At the LDA level, CoI3 (C2/m) shows a calculated direct band gap of 0.540 eV.